Calculations on V_O + N near the GeO2/Ge(001) interface (0.4 angstroms inside the GeO2 (amorphous) from interface 1) with HSE06 (remark: one site in one model; shallow levels aren't counted) yield a stable charge state at the Ge VBM of 1 e and an equilibrium defect charge for the Fermi level at EC of Ge of -1 e.

Calculations on a missing Ge atom close to the HfO2/Ge(001) heterointerface (interface 1: upper (001) face of Ge next to HfO2, distance into Ge: 3.2 Å, site coordination: 4 Ge) with TASK (remark: one site in one model; shallow levels aren't counted; includes a wider rearrangement of the stack) yield a stable charge state at the Ge VBM of 2 e and an equilibrium defect charge for the Fermi level at EC of Ge of -1 e.